First-principles data

(0001)-oriented β-Si₃N₄ covered by NH₂ and NH species at respective areal densities of 6.0 and 6.0 per nm², etch step (*N)SiF3 + COF2(g) → *N(COF) + SiF4(g) (COF2 breaking the last Si-N back bond; once the site has reacted with 2 HF; the site also has a dative bond), in-plane cell area of 1.50 nm² by HSE06-D3(BJ)//r2SCAN+rVV10 (remark: not checked against measurements; other bonds change too; the by-product is still bonded; the reference surface relaxed to a lower form) => reaction energy from separated reactants to adsorbed products -0.95 eV, desorption energy E_des of the volatile product 0.06 eV
amorphous GeSe₂ network, reaction Ge-Se + NH3 → Ge-NH2 + H-Se of one molecule with one Ge-Se bond, one site chosen for a low-lying TS, d(Ge–Se) = 2.4 Å, ∠Ge–Se–Ge = 79°, 4 Se on the attacked Ge, 2 Ge on the leaving Se by r2SCAN+rVV10 (remark: this method missed its lab check on reaction energies; a learned potential made the glass) => energy of the product minus that of the free molecule plus the empty glass 0.19 eV